DFT results

| Crystal | Symmetry | Functional | Remark | Formation energy from the elements [eV atom⁻¹] |
|---|---|---|---|---|
| Pt4PdMn | C2/m | PET-OMat-S (machine-learned potential) | not the ground state | -0.21 |